DFT results

1. MnS3Si, two-dimensional structure: rev-vdW-DF2 net magnetic moment μ 0.47 μB per atom
2. FeNbO2Se2 [Cmmm]: revPBE (remark: not the ground state) net magnetic moment μ 0.63 μB per atom